Calculated properties

A gold interstitial (Au<sub>i</sub>) in AuInS (P2<sub>1</sub>/c) was studied in r2SCAN with HSE06 band edges (remark: further charges may be stable), where its transition level ε(+/0) measured from the VBM equals 1.37 eV and its donor ionization energy (+/0) equals 0.02 eV.
A carbon-on-nitrogen substitution (C<sub>N</sub>) in Ca<sub>4</sub>SiN<sub>4</sub> (P2<sub>1</sub>/c) (site 4e at 0.4 0.53 0.6, in the growth that favours it most) was studied in r2SCAN with HSE06 band edges (remark: further charges may be stable), where its formation energy at the VBM for charge state +3 equals 0.33 eV, its formation energy at the VBM for charge state +2 equals 0.45 eV, its formation energy at the VBM for charge state +1 equals 1.21 eV, its formation energy at the VBM for charge state 0 equals 1.78 eV and its formation energy at the VBM for charge state -1 equals 3.48 eV.
The (103) surface plane of bismuth oxytelluride (Bi<sub>2</sub>O<sub>2</sub>Te) (I4/mmm) (top layer O, then Bi) was studied in DFT-r2SCAN, where its calculated surface bandgap E<sub>g</sub> equals 0.13 eV.
Within DFT-HSE06, the fluorine-lanthanum pair (F<sub>i</sub>–La<sub>Ca</sub>) in calcium difluoride (CaF<sub>2</sub>) (Fm-3m) (remark: shallow levels aren't counted) is found to have a highest stable charge state q<sub>max</sub> of 1 e.
Within r2SCAN+rVV10, the (11-20) surface plane of SnBi<sub>3</sub> (R-3m) (top layer SnBi, then 2 Bi) is found to have a work function Φ of 4.1 eV.
The (0001) surface plane of Y<sub>2</sub>Rh<sub>3</sub>Ge (R-3m) (top layer half a plane of Ge, then Y) was studied in DFT-r2SCAN, where its scalar surface stress ½ Tr f (positive if tensile) equals 3.6 N/m.
Interstitial hydrogen (H<sub>i</sub>) in BiRhSe (P2<sub>1</sub>3) (in the growth that favours it most) was studied in r2SCAN with HSE06 band edges, where its energy of defect formation with the Fermi level at the gap centre equals 1.12 eV.
Within DFT-r2SCAN, the (101) surface of In2MoO6 (P42/mnm) (ending in InO over O) is found to have a γ<sub>surf</sub> of 0.9 J m-2.
Within r2SCAN+rVV10 with HSE06 band edges, interstitial hydrogen (H<sub>i</sub>) in BaYCuSe<sub>3</sub> (Cmcm) (remark: further charges may be stable) is found to have a zero-phonon line energy E<sub>ZPL</sub> for capture of a hole by the defect with charge -1 of 1.21 eV, a Franck-Condon shift d<sub>FC</sub> for capture of a hole by a center of charge -1 of 0.51 eV, an average vibrational quantum for hole capture by a center of charge -1 of 62 meV, a classical NMP hole-capture barrier (initial charge state -1) of 0.24 eV, an emission peak energy for radiative hole capture in charge state -1 of 0.70 eV and a photoluminescence linewidth at room temperature for recombination of a valence-band hole with the defect in charge state -1 of 0.46 eV.
Within DFT-r2SCAN, the (111) surface plane of Sc<sub>2</sub>PtZn (Fm-3m) (top layer Zn, then Sc) is found to have a work function Φ of 4.1 eV.
Within DFT-r2SCAN, the (021) surface plane of Li<sub>4</sub>Si<sub>2</sub>H (Cmmm) (top layer Li, then Si) is found to have a work function Φ of 3.1 eV.
Within DFT-r2SCAN, an isolated Cu impurity in dizirconium silicide (Zr<sub>2</sub>Si) (I4/mcm) (remark: it replaces Si; with a chemical potential of -2.48 eV for the replaced atom) is found to have a solution enthalpy referenced to the pure solute element of -0.03 eV.